First-principles data

According to LDA, the (11-20) surface of C2 Ga2 Mo3 V1 (P3m1, no. 156) (film thickness 7.5 Å) has a computed band-gap energy of 0.00 eV.
According to HSE12s+SOC, the (100) surface of Ga1 Ti3 Zn2 (Cmmm, no. 65) (film thickness 5.9 Å) has a computed band-gap energy of 0.00 eV.
At the HSE level, Cl6 Cs1 Fr1 Te1 (F-43m, no. 216) shows a computed band-gap energy of 3.58 eV.
At the GGA-PBEsol level, Cu1 Mg4 Ni2 Pd1 (C2/m, no. 12) shows a computed band-gap energy of 0.00 eV.